[PBE] SrNi9As2P3 (P63/mmc, hexagonal): magnetic moment per atom = 0.0 Bohr magnetons per atom